Co$_{2}$RuO$_{4}$ (#74), under uniaxial strain of -1% in the [010] direction / PBE / D(E) averaged from about 0.4 eV below to about 0.4 eV above E$_{F}$ 0.554 states/eV per atom / spin polarisation of the electronic states near the Fermi level -13.65 % / maximum atom-resolved spin moment 2.149 μB / strain energy 0.658 meV atom⁻¹ / stress along the uniaxial loading direction (positive for tension) -2.031 GPa
Ba$_{2}$BiNbO$_{6}$ (#38) / SevenNet-0+D3(BJ) (machine-learned potential) (remark: without LO-TO splitting) / top zone-centre optical mode 736 cm-1
L10 NiCu (#123), +4.5% biaxial strain parallel to (100) / r2SCAN (remark: without LO-TO splitting) / top zone-centre optical mode 241 cm-1
AgCuAu$_{2}$Sn$_{2}$ (#71) / PBE / cell length a 4.028 angstrom / lattice parameter b 4.277 angstrom / c 13.85 angstrom / mass density 11.18 g/cm³ / mean nearest-neighbor separation 2.777 angstrom / shortest bond length from Sn to its first coordination sphere 2.790 angstrom
Pb$_{3}$Ti$_{2}$SnO$_{9}$ (#99), -1.6% biaxial strain parallel to (001) / HSE06 / calculated smallest valence-to-conduction band gap at the same k-point 3.768 eV
H$_{4}$FePtO$_{4}$ (#10) / r2SCAN+rVV10 / D(E) averaged from about 0.2 eV below to about 0.2 eV above E$_{F}$ 0.162 states/eV per atom / spin polarisation of the electronic states near the Fermi level -15.82 % / maximum atom-resolved spin moment 3.492 μB
V6SnSb (Pm-3) / PBE / lowest zone-centre optic mode frequency (negative when imaginary) 98.22 cm-1
PbTiO3 (Pm-3m), on the lattice of PbHfO3 / PBE / lowest zone-centre optic mode frequency (negative when imaginary) -349.9 cm-1 / average ε$_{∞}$ 9.012 / directionally averaged long-wavelength refractive index 3.002 / birefringence (n$_{e}$ − n$_{o}$) 0.000; vs experimental value: unstrained PbTiO3 (P4mm): electronic permittivity 6.25, refractive index 2.668 (ceramic, at 633 nm)
In2O3 (Pbca), +2.25% shear strain between [100] and [001] / r2SCAN+D3(BJ)-ATM / electron band mass 0.18 mₑ; vs experimental value: unstrained In2O3 (Ia-3): electron mass 0.3 m_e (density-of-states)
CdB$_{2}$HfO$_{6}$ (#148) / PBEsol / E$_{f}$ -2.54 eV per atom
MgCdS$_{2}$ (#160), +2% biaxial strain parallel to (0001) / PBE / direction-averaged hole mass m$_{h}$ (harmonic mean) 0.456 mₑ / strain energy 5.766 meV atom⁻¹ / mean in-plane normal stress in the tension-positive convention 1.918 GPa
CoAgAl (P3m1) / PET-OMat-S (machine-learned potential) / lowest zone-centre optic mode frequency (negative when imaginary) 79.29 cm-1
SnGeO$_{4}$ (#31), +2% biaxial strain parallel to (010) / HSE06@PBE / calculated energy band gap 2.01 eV
CdMnTe2 (P-3m1), -3% uniaxial strain along [0001] / LDA (remark: doubtful) / D(E) averaged from about 0.2 eV below to about 0.2 eV above E$_{F}$ 0.756 states/eV per atom
α-CoI2 (P-3m1) / LDA (remark: not the ground state) / D(E) averaged from about 0.2 eV below to about 0.2 eV above E$_{F}$ 0.769 states/eV per atom / avg. Fermi velocity v$_{F}$ 2.851 10⁵ m/s / spin polarisation of the electronic states near the Fermi level 74.46 % / maximum atom-resolved spin moment 0.823 μB
BaTi$_{2}$HfO$_{6}$ (#155), 6 GPa / rSCAN / D(E) averaged from about 0.2 eV below to about 0.2 eV above E$_{F}$ 0.312 states/eV per atom / spin polarisation of the electronic states near the Fermi level 73.63 % / maximum atom-resolved spin moment 0.539 μB